DFT results

| compound | symmetry | case | method | total magnetic moment per atom [μB/atom] |
|---|---|---|---|---|
| V-Mn-Al compound VMnAl2 | P4/mmm, no. 123 | (001) biaxial strain, ε = -3% | DFT-LDA | 0.57 |
| Mn2GeBr6 | P-31m, no. 162 | - | TASK | 1.11 |
| V-Fe-Ir compound V4FeIr5 | P4/mmm, no. 123 | - | rMS-RPBEl | 0.28 |
| rubidium chromium sulfide RbCr5S8 | C2/m, no. 12 | - | DFT (PBEsol) | 1.07 |
| Fe-Pt-Pd-Ni compound Fe2PtPd2Ni2 | C2/m, no. 12 | - | TM | 1.21 |
| V-Al compound V2Al | I4/mcm, no. 140 | - | HSEsol | 0.36 |
| ruthenium(III) iodide (RuI3) | C2/m, no. 12 | - | r2SCAN meta-GGA | 0.25 |
| MnAs2O6 | P-31m | spins parallel | r2SCAN meta-GGA | 0.56 |